Calculated properties

1. Na2PdCl6 (R-3): r2SCAN+rVV10 area-normalized exfoliation energy 13.5 meV/Å², E_exfol/atom 57 meV per atom, monolayer IP 8.21 eV, single-layer electron affinity 6.09 eV, monolayer thickness excluding van der Waals radii 2.72 Å
2. Sr2Zr7O16 (R-3), interstitial O, in the growth that favours it most: r2SCAN with HSE06 band edges (remark: further charges may be stable) defect formation energy at mid-gap 0.58 eV
3. Ag2BeGeSe4 (I-4), Sb on Ge's site: r2SCAN with HSE06 band edges no. of unpaired electrons for defect charge +1 0.00, no. of unpaired electrons for defect charge 0 1, no. of unpaired electrons for defect charge -1 0.00
4. monoclinic HfO2 (P21/c), S on O's site next to Si on Hf's site: r²SCAN (remark: some electrons of S_O–Si_Hf(-2) may be the host's own; a level of S_O–Si_Hf may be missing) metastable (−/2−) thermodynamic transition level above the valence band edge 4.59 eV
5. MgxPt1−xS (x = 0.633) (Fm-3m), statistically disordered mixed crystal: HSE (remark: The cell didn't keep the structure that is given, since its atoms moved up to 2.1 Å from their sites and it was strained by 6%, so its values are those of a distorted form) calculated E_g 2.0 eV
6. Y3TeI7 (P3m1): r2SCAN+rVV10 calculated band gap of the monolayer 2.74 eV, calculated energy gap of an isolated layer including spin–orbit effects 2.43 eV
7. monoclinic ZrO2 (P21/c), La on Zr's site next to Sc on Zr's site: HSE (remark: the host may rearrange around La_Zr–Sc_Zr(+1); a lower state of La_Zr–Sc_Zr(+1) may be missing) net spin magnetic moment m_s at defect charge +1 1 Bohr magnetons
8. orthorhombic SiSe2 (Ibam), As on Se's site: HSE (+/0) thermodynamic transition level above the valence band edge 0.54 eV, (+/0) thermodynamic transition level below the conduction band edge 2.16 eV, (0/−) thermodynamic transition level above the valence band edge 1.61 eV, (0/−) thermodynamic transition level below the conduction band edge 1.09 eV
9. hafnon (HfSiO4), B_{Si}-P_{Si} complex: HSE (remark: some electrons of B_Si–P_Si(-4) may be the host's own; B_Si–P_Si(-4) may not be converged; shallow levels aren't counted) lowest charge at which the defect is stable -4 e
10. GexCu1−xSe (x = 0.75) (Pnma), statistically disordered mixed crystal: r2SCAN+rVV10 (remark: The cell didn't keep the structure that is given, since its atoms moved up to 1.3 Å from their sites, so its values are those of a distorted form) heat of mixing 54.0 meV per atom, interaction parameter Ω 0.576 eV per shared site, net spin magnetization 0.00 μB per atom, density 5.68 g/cm3, deviation from Vegard's law, (V − V_Vegard)/V_Vegard -2.5 %
11. In5S8 (F-43m), (111) surface, ending in half a plane of In over In and 4 S: r²SCAN work function φ 5.8 eV
12. triclinic Fe7O8 (P-1), (01-1) facet, Fe4O4 termination above Fe3O4, from the bulk band edges: r2SCAN+U electron affinity χ 3.1 eV